r²SCANh predicts that Cu18Sc17RhO36 (space group P-3m1) has a formation energy of -2.54 eV/atom. HSE predicts that BaCa(CO3)2 (space group P321) has a formation energy of -2.35 eV/atom. vdW-DF3-opt2 predicts that half-Heusler ZrPdSn has a formation energy of -0.80 eV/atom. r²SCAN gives LiIrAl2 (space group Fm-3m, #225) a formation energy of -0.79 eV/atom.